DFT results

With PET-OMat-S+D3(BJ) (machine-learned potential), we obtain for ScSb3Se3Te3 (R3m) a lowest optical phonon at the zone centre (negative if imaginary) of 22.41 cm⁻¹. With PBE, we obtain for Ni2Zr3Si3 (Cmcm) a lattice constant a of 3.864 Å, a lattice constant b of 9.967 Å and a lattice constant c of 13.05 Å. Calculations on SrPd2As2 (I4/mmm) with PBE (remark: doubtful: it includes the strain energy of another functional's geometry) yield an energy of formation of -0.76 eV per atom. Calculations on FeRuAl2O6 (R3) ((0001) biaxial strain, ε = +2.25%) with PET-OMat-S (machine-learned potential) yield a volume of 10.1 Å³ per atom. With PBEsol, we obtain for chalcopyrite NaPN2 (I-42d) ((001) biaxial strain, ε = -0.8%) (remark: without LO-TO splitting) a top optical phonon of 1093 cm⁻¹. Calculations on PbSi2 (C2/m) (-0.8% biaxial strain in the (001) plane) with PBE yield a volume of 26.3 Å³ per atom. Calculations on TiMo3Co8 (P-4m2) with PBEsol yield a lattice constant a of 4.623 Å, a lattice constant c of 6.529 Å, a density of 9.604 g/cm³, a mean distance to the nearest neighbour of 2.427 Å, a shortest distance from Co to its first shell of neighbours of 2.303 Å and a longest distance from Co to its first shell of neighbours of 2.321 Å. Calculations on NiPd3BaC (Pnma) with PBE yield an energy of formation of -0.07 eV per atom. With revTPSS, we obtain for Nb2O5 (Pbam) a mean electron mass of 1.02 electron masses. Experiment gives Nb2O5 (α) an electron mass of 4 m_e (oxygen-deficient, n-type, Seebeck effect). With PBEsol, we obtain for Al3GaN4 (Cm) ((001) biaxial strain, ε∥ = +1%, ε⊥ = 0) a hole mass (harmonic mean over directions) of 0.694 m_e, an energy relative to the unstrained cell of 2.961 meV/atom and a mean in-plane stress, positive in tension of 4.525 GPa. With SevenNet-0 (machine-learned potential), we obtain for Au2SiPSb (Amm2) an energy of formation of 0.09 eV per atom. Calculations on Al2YLaO6 (P4/mmm) (P = 3 GPa) with optB88-vdW yield a theoretical band gap of 3.23 eV.